transition-state theory on r²SCAN+rVV10 predicts that a single W adatom on W(110) with Si in a quarter of its top layer (remark: not checked against measurements; the added element's arrangement is assumed; the prefactor is assumed, and may be tenfold off) has a rate per path of exchange with a surface atom (25 °C) of 950 s⁻¹, a rate per path of exchange with a surface atom (100 °C) of 79000 s⁻¹, a rate per path of exchange with a surface atom (250 °C) of 1.2e+07 s⁻¹ and a rate per path of exchange with a surface atom (400 °C) of 2e+08 s⁻¹.
transition-state theory on r²SCAN+rVV10 gives a lone W ad-atom on Cu(110) (remark: this method missed its lab check on barriers; the adatom is metastable, as it's lower once it enters or rearranges the surface; functionals disagree on its spin; the prefactor is assumed, and may be tenfold off; only a scale, as the barrier is under 3 kT) a rate per path of exchange with a surface atom (250 °C) of 3.3e+11 s⁻¹ and a rate per path of exchange with a surface atom (400 °C) of 5.5e+11 s⁻¹.